{"compound": "formation of 2 N* from surface-bound N2 on the (110) facet of Mo with CN already adsorbed at an areal density of 5.3 nm⁻²", "system": "surface cell area 1.12 nm²", "method": "rev-vdW-DF2", "remark": "not checked against measurements; the layer rearranges into a higher form than its reference, and a lower one may exist", "surface reaction energy ΔE, each adsorbate in its own cell [eV]": -2.04}
{"compound": "surface reaction RuOF_ads → RuO_ads + F_ads on Ru(0001) with 7.9 × 10¹⁴ cm⁻² of preadsorbed O", "system": "surface cell area 1.02 nm²", "method": "r2SCAN+rVV10//rev-vdW-DF2", "remark": "this method puts whole depositions too far uphill", "surface reaction energy ΔE, each adsorbate in its own cell [eV]": 1.09}